Simulation summary

c-Si, Au–Mn defect pair (Au_Si–Mn_i), charge -1, spin 5/2, about C3v symmetry, nucleus: Si with 4 Si at 2.36 to 2.44 Å and 1 Mn at 2.73 Å, 2.73 Å from the atom with the most spin, mean of 3 alike
functional: HSE06
remark: sensitive to the k-mesh
∫(ρ↑ − ρ↓) dV over the atom's Voronoi cell: 0.029 electrons
spin-up minus spin-down s occupation in the atom's PAW sphere: 0.002 electrons
spin-up minus spin-down p occupation in the atom's PAW sphere: 0.007 electrons
integrated d spin density inside the atomic PAW sphere: 0.002 electrons